Computed values

[r²SCAN] Nd3Te2Tl in Pnma, #62: shear modulus = 30 GPa, Young's modulus = 76 GPa
[HSE] ordered CdTe0.75Se0.25 in Pmm2, #25: calculated energy band gap = 1.39 eV